First-principles data

hexagonal S2Zr3 (P6_3/mmc), (20-23) slab / r2SCAN / E_surf: 1.77 J m⁻²